{"compound": "HgScAu₂Si₂", "space_group": "Amm2", "method": "r2SCAN meta-GGA", "volume [Å3/atom]": 18.5}
{"compound": "RuAl₂", "space_group": "I4/mmm", "system": "under uniaxial strain of +0.75% in the [001] direction", "method": "N12", "volume [Å3/atom]": 13.7}
{"compound": "Sn₆SiC", "space_group": "P3m1", "system": "biaxially strained by +1.5% in the (0001) plane", "method": "r2SCAN meta-GGA", "volume [Å3/atom]": 29.0}
{"compound": "Zn4SSeTe2", "space_group": "P-42m", "method": "DFT (PBEsol)", "volume [Å3/atom]": 24.2}